At the r2SCAN meta-GGA level, Al on Li's site paired with one Li vacancy in Al3Li [Pm-3m] (remark: not checked against measurements) shows a migration volume of 6.8 Å³, an effective attempt frequency ν* from the Vineyard formula of 7.5 THz and an absolute value of the saddle-point imaginary phonon frequency of 3.6 THz. At the r2SCAN meta-GGA level, Ru-Al divacancy in Ru$_{2}$Al$_{3}$ [I4/mmm, #139] (remark: not checked against measurements; a lower path may exist; uses lower magnetic states in which it wasn't relaxed) shows a ΔVm (c axis) of -1.9 Å³, an attempt frequency ν* along the c axis (Vineyard) of 19 THz and a magnitude of the imaginary frequency at the saddle point along c of 3.1 THz. At the r2SCAN meta-GGA level, an Al monovacancy in AlZr [Cmcm] (remark: not checked against measurements; a lower path may exist; uses lower magnetic states in which it wasn't relaxed) shows a migration volume ΔVm along [010] of 14.2 Å³, a Vineyard attempt frequency along b of 60 THz and an unstable-mode frequency (magnitude) at the saddle point for diffusion along the b axis of 4.7 THz. At the r2SCAN meta-GGA level, interstitial Si in ZrSi [Cmcm] (remark: not checked against measurements) shows a migration volume ΔVm (∥ a) of 4.4 Å³, a Vineyard prefactor for migration along a of 5.2 THz and a magnitude of the imaginary frequency at the saddle point for migration along a of 2.9 THz. According to r2SCAN meta-GGA, V_TiV_Si in TiSi2 [Fddd] (a < b < c) (remark: not checked against measurements; a lower path may exist) has a migration volume ΔVm along [010] of -3.1 Å³, a Vineyard attempt frequency along b of 110 THz and an unstable-mode frequency (magnitude) at the saddle point for diffusion along the b axis of 3.1 THz. At the r2SCAN meta-GGA level, interstitial Y in YSi [Cmcm] (remark: not checked against measurements) shows a migration volume ΔVm along [010] of 13.1 Å³, a Vineyard attempt frequency along b of 16 THz and an unstable-mode frequency (magnitude) at the saddle point for diffusion along the b axis of 1.1 THz. At the r2SCAN meta-GGA level, Pt-Al divacancy in Pt2Al3 [P-3m1] (remark: not checked against measurements; a lower path may exist) shows a ΔVm (c axis) of -7.1 Å³ and a magnitude of the imaginary frequency at the saddle point along c of 1.5 THz. According to r2SCAN meta-GGA, Y on Al's site paired with one Al vacancy in Al3Y [P63/mmc] (remark: not checked against measurements) has a ΔVm (c axis) of 4.1 Å³, an attempt frequency ν* along the c axis (Vineyard) of 5.0 THz and a magnitude of the imaginary frequency at the saddle point along c of 3.7 THz. At the r2SCAN meta-GGA level, V_AlV_Ti in TiAl3 [I4/mmm] (D0_22 structure) (remark: not checked against measurements; a lower path may exist; uses lower magnetic states in which it wasn't relaxed) shows a ΔVm (c axis) of 1.4 Å³, an attempt frequency ν* along the c axis (Vineyard) of 110 THz and a magnitude of the imaginary frequency at the saddle point along c of 3.0 THz. According to r2SCAN meta-GGA, Al-Zr divacancy in Al3Zr [Pm-3m] (remark: not checked against measurements; a lower path may exist) has a migration volume of 5.6 Å³, an effective attempt frequency ν* from the Vineyard formula of 84 THz and an absolute value of the saddle-point imaginary phonon frequency of 2.5 THz. According to r2SCAN meta-GGA, interstitial Al in AlAu [P2_1/m] (cell_angle_beta 92) (remark: not checked against measurements; a lower path may exist) has a migration activation volume across (100) of 4.3 Å³, a Vineyard attempt frequency across (100) of 6.1 THz and a magnitude of the imaginary frequency at the saddle point across (100) of 2.2 THz. At the r2SCAN meta-GGA level, Cu vacancy in CuAl2 [I4/mcm] (remark: not checked against measurements) shows an in-plane migration volume ΔVm (basal plane) of 5.7 Å³, an in-plane attempt frequency ν* (Vineyard), basal plane of 3.7 THz and a magnitude of the imaginary frequency at the saddle point for basal-plane migration of 2.1 THz. At the r2SCAN meta-GGA level, silicon-on-ruthenium-site plus ruthenium monovacancy pair in Ru2Si [Pnma] (remark: not checked against measurements; a lower path may exist) shows a ΔVm (c axis) of 1.4 Å³, an attempt frequency ν* along the c axis (Vineyard) of 8.4 THz and a magnitude of the imaginary frequency at the saddle point along c of 3.6 THz. At the r2SCAN meta-GGA level, titanium-on-aluminum-site plus aluminum monovacancy pair in TiAl2 [Cmmm] (axes labelled so that a is shorter than b) (remark: not checked against measurements; uses lower magnetic states in which it wasn't relaxed) shows a migration volume ΔVm along [010] of 2.4 Å³, a Vineyard attempt frequency along b of 13 THz and an unstable-mode frequency (magnitude) at the saddle point for diffusion along the b axis of 4.6 THz. According to r2SCAN meta-GGA, interstitial Al in AlRu [Pm-3m] (remark: not checked against measurements; its lowest form is Al on Ru's site plus Ru interstitial; a lower path may exist; uses lower magnetic states in which it wasn't relaxed) has a migration volume of -1.1 Å³, an effective attempt frequency ν* from the Vineyard formula of 7.7 THz and an absolute value of the saddle-point imaginary phonon frequency of 2.2 THz. According to r2SCAN meta-GGA, interstitial Ni in NiSi [Pnma] (remark: not checked against measurements) has a ΔVm (c axis) of 3.1 Å³, an attempt frequency ν* along the c axis (Vineyard) of 64 THz and a magnitude of the imaginary frequency at the saddle point along c of 4.1 THz. At the r2SCAN meta-GGA level, Al vacancy in Ni5Al3 [Cmmm] (with the a axis shorter than b) (remark: not checked against measurements) shows a ΔVm (c axis) of 1.3 Å³, an attempt frequency ν* along the c axis (Vineyard) of 31 THz and a magnitude of the imaginary frequency at the saddle point along c of 2.5 THz. At the r2SCAN meta-GGA level, aluminum-on-calcium-site plus calcium monovacancy pair in CaAl4 [I4/mmm] (remark: not checked against measurements; a lower path may exist) shows an in-plane migration volume ΔVm (basal plane) of 15.0 Å³, an in-plane attempt frequency ν* (Vineyard), basal plane of 0.25 THz and a magnitude of the imaginary frequency at the saddle point for basal-plane migration of 2.5 THz. At the r2SCAN meta-GGA level, interstitial Cu in AlCu [C2/m] (cell_angle_beta 125) (remark: not checked against measurements) shows a migration volume ΔVm along [010] of 3.2 Å³, a Vineyard attempt frequency along b of 3.8 THz and an unstable-mode frequency (magnitude) at the saddle point for diffusion along the b axis of 2.1 THz. At the r2SCAN meta-GGA level, Si on Hf's site paired with one Hf vacancy in HfSi [Pnma] (remark: not checked against measurements; a lower path may exist) shows a migration volume ΔVm (∥ a) of 6.6 Å³, a Vineyard prefactor for migration along a of 26 THz and a magnitude of the imaginary frequency at the saddle point for migration along a of 2.2 THz. According to r2SCAN meta-GGA, a W monovacancy in W5Si3 [I4/mcm] (remark: not checked against measurements) has a ΔVm (c axis) of -0.1 Å³, an attempt frequency ν* along the c axis (Vineyard) of 550 THz and a magnitude of the imaginary frequency at the saddle point along c of 3.8 THz. According to r2SCAN meta-GGA, hafnium-on-silicon-site plus silicon monovacancy pair in HfSi2 [Cmcm] (remark: not checked against measurements) has a ΔVm (c axis) of 3.3 Å³, an attempt frequency ν* along the c axis (Vineyard) of 14 THz and a magnitude of the imaginary frequency at the saddle point along c of 0.8 THz. At the r2SCAN meta-GGA level, interstitial Zr in AlZr3 [Pm-3m] (remark: not checked against measurements; its lowest form is Zr on Al's site plus Al interstitial) shows a migration volume of -3.7 Å³, an effective attempt frequency ν* from the Vineyard formula of 1.3 THz and an absolute value of the saddle-point imaginary phonon frequency of 1.4 THz. At the r2SCAN meta-GGA level, interstitial Al in AlOs [Pm-3m] (remark: not checked against measurements; a lower path may exist; uses lower magnetic states in which it wasn't relaxed) shows a migration volume of 1.5 Å³, an effective attempt frequency ν* from the Vineyard formula of 0.70 THz and an absolute value of the saddle-point imaginary phonon frequency of 2.4 THz.